We ran DFT-r2SCAN on a Ga atom (bonded to 5 O; 3.69 Å from the defect) at interstitial H (charge -1; as a hydroxyl; nearest metals Zn at 2.3 Å, Zn at 2.4 Å, Ga at 3.0 Å, In at 3.0 Å and Zn at 3.0 Å) in amorphous InGaZnO4 of low density (5.53 g/cm³) (remark: such values missed their lab check; a learned potential made the glass; metals trap two of the electrons, and in HSE06 such forms are almost never as stable as charge +1; includes a lasting rearrangement of the glass) and found that its ⁷¹Ga C_Q is -5.8 MHz and its quadrupole asymmetry parameter η is 0.74. When the point defect O(i) in Re2Al (#139) is calculated with DFT-PBEsol (remark: not checked against measurements), the formation energy relative to the most stable O site in the extreme Re-rich limit, where a native defect has zero formation energy is 0.00 eV, the formation energy relative to the most stable O site in the extreme Al-rich limit, where a native defect has zero formation energy is 0.00 eV and the ΔE_f relative to the most stable O site (midpoint chemical potentials) is 0.00 eV.